Computed values

## breithauptite (NiSb) [P63/mmc]
BEEF-vdW results
remark: without LO-TO splitting
highest-frequency Γ mode without LO–TO splitting: 243 1/cm